First-principles data

Calculations on KNaSnF6 in No. 33 with r2SCAN meta-GGA yield a conduction-band effective mass of 0.73 m₀.
Calculations on Ti5MoPd4 in No. 123 with r2SCAN meta-GGA yield a Fermi-level density of states of 0.92 per eV per atom.
Calculations on LaNiPdSnSb in P4/nmm with r2SCAN meta-GGA yield a shear modulus G of 40.9 GPa, an elastic modulus (E) of 108 GPa, a Poisson's ratio ν of 0.33, a crystallographic density Dx of 8.52 g/cm^3, a bulk modulus (K) of 103 GPa and an A^U of 0.22.
Calculations on V2Pd5Pt5 in C2/m with r2SCAN meta-GGA yield a shear modulus G of 83.5 GPa, an elastic modulus (E) of 222 GPa, a Poisson's ratio ν of 0.33, a crystallographic density Dx of 15.1 g/cm^3, a bulk modulus (K) of 215 GPa and an A^U of 0.65.